* K<sub>2</sub>CuPdF<sub>6</sub> (I4/mmm, #139): r²SCAN electron density of states mass 6.3 m_e, effective density of conduction states at 300 K 4e+20 per cm³, distance to the next conduction band of its spin 0.21 eV, hole mass 1.2 m_e, hole density of states mass 1.8 m_e, effective density of valence states at 300 K 6.1e+19 per cm³
* Mn<sub>3</sub>Cr<sub>3</sub>V<sub>2</sub>O<sub>16</sub> (P1, #1): r2SCAN+U electron density of states mass 6.8 m_e, effective density of conduction states at 300 K 4.4e+20 per cm³, distance to the next conduction band of its spin 0.40 eV, distance to the conduction bottom of the other spin 0.93 eV, hole mass 8.2 m_e, hole density of states mass 8.6 m_e
* SrIF (P4/nmm): r2SCAN+rVV10 electron density of states mass 0.80 m_e, effective density of conduction states at 300 K 1.8e+19 per cm³, distance to the next conduction band 0.00 eV, hole mass 1.4 m_e, hole density of states mass 5.7 m_e, effective density of valence states at 300 K 3.4e+20 per cm³
* TlGdTe<sub>2</sub> (R-3m, #166): r2SCAN+rVV10 electron density of states mass 2.7 m_e, effective density of conduction states at 300 K 1.1e+20 per cm³, distance to the next conduction band of its spin 0.05 eV, hole mass 0.27 m_e, hole density of states mass 0.26 m_e, effective density of valence states at 300 K 3.4e+18 per cm³
* TiICl<sub>3</sub> (P2<sub>1</sub>/m, #11): r2SCAN+rVV10 electron density of states mass 5.3 m_e, effective density of conduction states at 300 K 3.1e+20 per cm³, distance to the next conduction band 0.00 eV, hole mass 1.3 m_e, hole density of states mass 3.9 m_e, effective density of valence states at 300 K 1.9e+20 per cm³
* Na2LiUSe4 (Fmmm): r²SCAN electron density of states mass 7.1 m_e, effective density of conduction states at 300 K 4.8e+20 per cm³, distance to the next conduction band of its spin 0.01 eV, hole mass 1.7 m_e, hole density of states mass 2.3 m_e, effective density of valence states at 300 K 8.9e+19 per cm³
* Ba<sub>2</sub>SrPoO<sub>6</sub> (R-3, #148): r²SCAN electron density of states mass 0.63 m_e, effective density of conduction states at 300 K 1.3e+19 per cm³, distance to the next conduction band 3.40 eV, hole mass 3.5 m_e, hole density of states mass 10 m_e, effective density of valence states at 300 K 8.4e+20 per cm³
* Ag2HgSCl2 (Cmc21): r2SCAN+rVV10 electron density of states mass 0.35 m_e, effective density of conduction states at 300 K 5.2e+18 per cm³, distance to the next conduction band 0.79 eV, hole mass 2.3 m_e, hole density of states mass 4.6 m_e, effective density of valence states at 300 K 2.5e+20 per cm³
* Cs<sub>3</sub>BiPa<sub>2</sub>O<sub>9</sub> (P-3m1, #164): r²SCAN electron density of states mass 6.2 m_e, effective density of conduction states at 300 K 3.8e+20 per cm³, distance to the next conduction band 1.62 eV, hole mass 1.6 m_e, hole density of states mass 3.2 m_e, effective density of valence states at 300 K 1.4e+20 per cm³
* SrVO<sub>3</sub> (P-1, #2): r2SCAN+U electron density of states mass 14 m_e, effective density of conduction states at 300 K 1.3e+21 per cm³, distance to the next conduction band of its spin 0.04 eV, hole mass 14 m_e, hole density of states mass 11 m_e, effective density of valence states at 300 K 9.1e+20 per cm³
* K<sub>3</sub>VO<sub>2</sub>S<sub>2</sub> (P2<sub>1</sub>/c, #14): r²SCAN electron density of states mass 3.5 m_e, effective density of conduction states at 300 K 1.7e+20 per cm³, distance to the next conduction band 0.00 eV, hole mass 12 m_e, hole density of states mass 7.2 m_e, effective density of valence states at 300 K 4.8e+20 per cm³
* K<sub>4</sub>InPu<sub>3</sub>O<sub>12</sub> (I4/mmm, #139): r²SCAN electron density of states mass 12 m_e, effective density of conduction states at 300 K 1.1e+21 per cm³, distance to the next conduction band of its spin 0.00 eV, hole mass 4.3 m_e, hole density of states mass 4.7 m_e, effective density of valence states at 300 K 2.5e+20 per cm³